First-principles data

Within PBEsol, SnSi7C8 [R3m] is found to have a theoretical smallest direct gap of 1.917 eV. orthorhombic ordered CdS0.5Se0.5 [Pmc21, orthorhombic] was studied in HSE06, where its theoretical smallest direct gap equals 1.913 eV. Within PBE0@PBE, orthorhombic ordered Sn0.5Ge0.5O2 [Pnc2, orthorhombic] (+3% (001) biaxial strain, out-of-plane dimension fixed) is found to have a theoretical smallest direct gap of 3.016 eV. In the lab, ZnO (F-43m) shows a band gap of 3.27 eV (zinc blende). Within HSE06@PBE, zinc-blende ZnO is found to have a theoretical smallest direct gap of 2.554 eV. In the lab, TiSrO3 (Pm-3m) shows a smallest direct gap of 3.74 eV (photoelectrolysis quantum efficiency). Within HSE06, cubic TiSrO3 is found to have a theoretical smallest direct gap of 3.556 eV. Within HSE06@PBE, orthorhombic Sr2OF2 [Cmmm, orthorhombic] is found to have a theoretical smallest direct gap of 4.730 eV. rhombohedral ordered Ge0.25Si0.75 [R3m, rhombohedral] was studied in GFN1-xTB (tight binding), where its theoretical smallest direct gap equals 0.970 eV. tetragonal SnTiSr2O6 [P4/mmm, tetragonal] (at p = 9 GPa) was studied in B3LYP, where its theoretical smallest direct gap equals 5.106 eV. cubic TiSnBa2O6 [Fm-3m, cubic] was studied in HSEsol, where its theoretical smallest direct gap equals 4.310 eV. trigonal Zn2CdTe3 [P3m1, trigonal] (uniaxial strain ε = -2% along [1-100]) was studied in HSE06@PBE, where its theoretical smallest direct gap equals 1.411 eV. gamma-Ta2Ba4O9 [P63/m, hexagonal] (-1.2% (0001) biaxial strain) was studied in PBE, where its theoretical smallest direct gap equals 4.152 eV. tetragonal AlScLu2O6 [I4/m, tetragonal] (at p = 3 GPa) was studied in PBEsol, where its theoretical smallest direct gap equals 3.558 eV. A 2D sheet of PtSe2 (uniaxially strained in-plane by +4%, normal to a shortest lattice vector) was studied in HSE06@PBE, where its theoretical smallest direct gap equals 1.877 eV. Within PBE0, trigonal ScBAlN3 [P3m1, trigonal] is found to have a theoretical smallest direct gap of 3.202 eV. Within LDA, trigonal Zn3S2Se [P3m1, trigonal] (+2.4% (11-20) biaxial strain) is found to have a theoretical smallest direct gap of 0.880 eV. tetragonal Pb3SnO4 [I4mm, tetragonal] (+2.4% (001) biaxial strain) was studied in GW (G0W0 from PBE), where its theoretical smallest direct gap equals 1.950 eV.